Computed values

compound	system	method	remark	result
α-Ga2O3 (R-3c) with Si on 3.12% of the Ga sites (1.3×10²¹ cm⁻³)	periodic array of neutral dopants, at the undoped r2SCAN lattice, no spin-orbit coupling	LAK on r2SCAN geometries	not checked against measurements	rigid-band E$_{F}$ − E$_{CBM}$ of the pure host at equal electron concentration 1.258 eV; Fermi-level density of states N(E$_{F}$) for the same number of electrons in rigid host bands 2e+21 per eV per cm³
bromine-doped SnO$_{2}$ (P42/mnm) with [Br_O] = 5.7×10²⁰ cm⁻³ (1.04% of that sublattice)	periodic impurities in the neutral charge state, lattice vectors from r2SCAN before doping, defect point group C$_{2v}$, SOC off	r2SCAN	not checked against measurements; another form is close in energy, and other methods may prefer it	Fermi level position above the CBM (pristine host, same electron density, compensating jellium) 0.900 eV
MgZnO2 (Pmc21) with Si on 3.12% of the Zn sites (6.6×10²⁰ cm⁻³)	ordered alloy, periodic array of neutral dopants, at the undoped r2SCAN lattice, no spin-orbit coupling	LAK on r2SCAN geometries	not checked against measurements	E$_{F}$ − E$_{CBM}$ 1.086 eV
I-doped SnO$_{2}$ (P42/mnm, 2.08% of O sites substituted, 1.1×10²¹ cm⁻³)	periodic array of neutral dopants, undoped r2SCAN lattice, site symmetry m, no SOC	TASK on r2SCAN geometries	not checked against measurements; another form is close in energy, and other methods may prefer it	rigid-band E$_{F}$ − E$_{CBM}$ of the pure host at equal electron concentration 1.210 eV; Fermi-level density of states N(E$_{F}$) for the same number of electrons in rigid host bands 1.8e+21 per eV per cm³
sulfur-doped InSb (F-43m) with a dopant concentration of 2.3×10²⁰ atoms/cm³ (1.56% of the antimony replaced)	neutral dopant repeated periodically, cell clamped at the dopant-free r2SCAN+rVV10 lattice, SO coupling ignored	TASK on r2SCAN geometries	not checked against measurements; the Fermi level is uncertain; the sampled k-points may miss some valleys	E$_{F}$ − E$_{CBM}$ 0.971 eV
aluminum-doped CdTe (F-43m) with a dopant concentration of 9.0×10²⁰ atoms/cm³ (6.25% of the cadmium replaced)	neutral dopant repeated periodically, cell clamped at the dopant-free r2SCAN+rVV10 lattice, SO coupling ignored	r2SCAN	not checked against measurements; the sampled k-points may miss some valleys	E$_{F}$ − E$_{CBM}$ 1.104 eV